Calculated properties

Crystal	Space group	Case	Functional	Theoretical band-gap energy [eV]
monoclinic InCd3Ir2Sr4	Cm, #8	-	HSE12s	0.00
MnCu4In	P63mc	(10-10) surface, 12.7 Å film	HSE12	0.00
cubic SrBa2SeO6	Fm-3m, #225	-	BLYP	2.86
hexagonal Hf2CSb (11-20) surface	P63/mmc, #194	5.1 Å slab	rev-vdW-DF2	0.00